Simulation summary

## ordered AlSb<sub>0.5</sub>P<sub>0.5</sub>(110) slab (No. 122)
band alignment in G0W0 (on r2SCAN's bands) results
IP (G0W0): 6.10 eV
EA (G0W0): 4.04 eV
G0W0 valence band offset (hole barrier) from InP at the most stable surface: 0.12 eV
G0W0 limiting barrier height from InP: 0.12 eV
E<sub>CBM</sub> − E<sub>CBM</sub>(InP) for the most stable facet in G₀W₀: 0.50 eV

## Bi<sub>4</sub>GeS<sub>7</sub>(001) slab (No. 12), against: CdTe
band alignment in G0W0 (on r2SCAN's bands) results
IP (G0W0): 5.61 eV
EA (G0W0): 4.51 eV
E<sub>CBM</sub> − E<sub>CBM</sub>(CdTe) for the most stable facet in G₀W₀: -0.02 eV
G0W0 valence band offset (hole barrier) from CdTe at the most stable surface: -0.69 eV
G0W0 limiting barrier height from CdTe: -0.69 eV

## As<sub>2</sub>Se<sub>6</sub>SnTl<sub>2</sub>(0001) slab (No. 147)
band alignment in G0W0 (on r2SCAN's bands) results
IP (G0W0): 5.55 eV
G0W0 electron affinity of the most stable surface: 4.42 eV

## I<sub>3</sub>Y<sub>2</sub>(001) slab (No. 12)
band alignment in G0W0 (on r2SCAN's bands) results
IP (G0W0): 5.11 eV
G0W0 electron affinity of the most stable surface: 4.04 eV

## Bi<sub>6</sub>O<sub>12</sub>W(11-20) slab (No. 148)
band alignment in G0W0 (on r2SCAN's bands) results
IP (G0W0): 5.48 eV
EA (G0W0): 2.03 eV
G0W0 valence band offset (hole barrier) from GaAs at the most stable surface: -0.26 eV
G0W0 limiting barrier height from GaAs: -0.26 eV
E<sub>CBM</sub> − E<sub>CBM</sub>(GaAs) for the most stable facet in G₀W₀: 2.14 eV

## RbPrCdTe3 (Cmcm), (010) surface
band alignment in G0W0 (on r2SCAN's bands) results
remark: 4f levels left out
IP (G0W0): 4.43 eV
EA (G0W0): 1.63 eV
G0W0 valence band offset (hole barrier) from rutile TiO<sub>2</sub>: -3.75 eV
G_0W_0 min(CBO, VBO) vs. rutile TiO<sub>2</sub>: -3.75 eV
G₀W₀ CBM of the lowest-energy facet referenced to the CBM of rutile TiO<sub>2</sub>: 3.16 eV

## ordered MgSe<sub>0.8</sub>S<sub>0.2</sub>(105) slab (No. 71)
band alignment in G0W0 (on r2SCAN's bands) results
IP (G0W0): 6.28 eV
G0W0 electron affinity of the most stable surface: 2.66 eV

## Li<sub>3</sub>AsO<sub>4</sub> (trilithium arsenate) (No. 31), (010) surface plane
band alignment in G0W0 (on r2SCAN's bands) results
IP (G0W0): 8.82 eV
EA (G0W0): 0.64 eV

## Cs<sub>2</sub>Te<sub>2</sub>Zn(010) slab (No. 72)
band alignment in G0W0 (on r2SCAN's bands) results
IP (G0W0): 4.56 eV
G0W0 electron affinity of the most stable surface: 0.90 eV

## ordered Bi<sub>2</sub>Te<sub>0.5</sub>S<sub>2.5</sub>(100) slab (No. 11)
band alignment in G0W0 (on r2SCAN's bands) results
IP (G0W0): 5.88 eV
G0W0 electron affinity of the most stable surface: 4.49 eV

## B<sub>2</sub>Cs<sub>2</sub>O<sub>6</sub>Zr(11-20) slab (No. 166)
band alignment in G0W0 (on r2SCAN's bands) results
IP (G0W0): 6.97 eV
EA (G0W0): 0.74 eV

## B<sub>2</sub>F<sub>2</sub>O<sub>3</sub>Sn(10-10) slab (No. 157)
band alignment in G0W0 (on r2SCAN's bands) results
IP (G0W0): 8.30 eV
G0W0 electron affinity of the most stable surface: 1.04 eV